DFT results

r2SCAN+rVV10 run on α-MoO3 (010), clean surface, ligand transfer O* + SOCl2 → O-SOCl* + Cl*, which hands Cl to a top Mo atom (originally bonded to 6 O), 1.29 nm² surface cell (remark: the slab may be too thin) finished: chlorine-molybdenum distance in the transition-state geometry, for the bond that forms = 2.54 angstrom, sulfur-oxygen distance in the transition-state geometry, for the bond that forms = 2.13 angstrom, S-Cl separation at the saddle point (bond broken in the reaction) = 3.14 angstrom, lower bound on the imaginary frequency of the transition state = 113 1/cm